Calculations on a neutral Ir vacancy in tetragonal HfZrIr4Zn2 (space group P4/mmm, #123) (32-atom cell) with r2SCAN+SOC yield an electronic density of states near the Fermi level (within about 0.4 eV) of 0.244 states/eV per atom.
Calculations on the (010) surface of Pt6Cu5Al (space group Cmmm) (17.6 Å film) with MVS yield an electronic density of states near the Fermi level (within about 0.2 eV) of 0.412 states/eV per atom.
Calculations on a neutral Yb-on-Pd antisite defect (site 1 of 3) in rhombohedral Yb3Pd4 (space group R-3, #148) (28-atom cell) with PBEsol yield an average displacement of first-nearest-neighbor atoms away from the defect site of 0.173 angstrom and a maximum host-atom displacement Δr_max of 0.238 angstrom.
Calculations on a film with its surfaces parallel to the (100) planes of Nb2In5 (about 10 Å thick, with Zn for the outermost In) with HSE06 yield an electronic density of states near the Fermi level (within about 0.2 eV) of 0.679 states/eV per atom.
Calculations on the rhombohedral ZnO(11-20) surface (space group R3m, #160) (9.7 Å film) with LDA (remark: doubtful: it includes the strain energy of another functional's geometry) yield a surface energy per unit area of 1.45 J m⁻².
Calculations on Mg2Hg2Zn3CdS8 (space group Pm) with PBEsol (remark: doubtful: it relaxed to a cell whose proportions differ from the given one's by over 8%) yield a directionally averaged hole effective mass (harmonic mean) of 0.424 m_0 and a MgHgZn2S4–MgHgCd2S4 mixing energy (R3m endmembers as reference) of 2.203 meV atom⁻¹.
Calculations on a neutral O vacancy (site 3 of 3) in monoclinic MgY2ZrO6 (space group P21/c, #14) (40-atom cell) with r2SCAN yield an average displacement of first-nearest-neighbor atoms away from the defect site of 0.026 angstrom and a maximum host-atom displacement Δr_max of 0.104 angstrom.
Calculations on a Mg atom occupying a W lattice site in hexagonal WC (space group P-6m2, #187) (4.17% Mg) with HSE06 yield an electronic density of states near the Fermi level (within about 0.4 eV) of 0.167 states/eV per atom.
Calculations on hexagonal Sc3Hf3MnTe2 (space group P-62m, #189) with r2SCAN+rVV10 (remark: doubtful) yield an orbital magnetic moment of the most magnetic element of -0.034 μ_B.
With r2SCAN+rVV10, we obtain for a substitutional Au impurity in rhombohedral Sb (space group R-3m, #166) (1 in 32) an electronic density of states near the Fermi level (within about 0.4 eV) of 0.285 states/eV per atom.
Calculations on rhombohedral LuScB2O6 (space group R-3, #148) with PET-OMat-S (machine-learned potential) yield a volume of 10.8 Å^3/atom.
Calculations on a Si atom occupying a Ge lattice site in tetragonal Ru4Zn2GaGe (space group P4/mmm, #123) (1 in 4) with rev-vdW-DF2 (remark: doubtful: it includes the strain energy of another functional's geometry) yield a substitution energy of -0.74 eV.
Calculations on an Al atom occupying a Si lattice site in monoclinic ZnTiSiO5 (space group Cc, #9) (1 in 4) with HSE06 yield a theoretical width of the largest electronic gap close to EF of 2.344 eV, a theoretical HOMO-LUMO gap of 2.326 eV, a net spin magnetization integrated over the cell of 1 μ_B and a max. atomic spin moment ms of 0.797 μ_B.
Calculations on a neutral Ti vacancy in trigonal TiSi2NbC4 (space group P3m1, #156) (32-atom cell) with PBEsol yield an electronic density of states near the Fermi level (within about 0.4 eV) of 0.329 states/eV per atom.
With vdW-DF-C09, we obtain for the CuAu-type LiBi(110) surface (7.1 Å film) a theoretical bandgap energy of 0.00 eV. In experiments on bulk LiBi (α, L1_0, P4/mmm), the band gap is 0 eV (a metal, no gap).
With PBEsol, we obtain for the orthorhombic TiV5W6(001) surface (space group Immm, #71) (19.5 Å film) an electronic density of states near the Fermi level (within about 0.2 eV) of 0.964 states/eV per atom.